DFT results

| Compound | Symmetry | Theory | Result |
|---|---|---|---|
| AsPd6S | No. 26 | RPBE | adsorption energy of CO calculated with the RPBE functional -1.08 eV |
| (0001)-oriented Bi4PbTe12Y3 surface | No. 160 | RPBE | adsorption energy of CO calculated with the RPBE functional -0.01 eV; adsorption energy of COOH calculated with the RPBE functional 0.01 eV; E_ads(CO) − E_ads(COOH) (RPBE) -0.02 eV |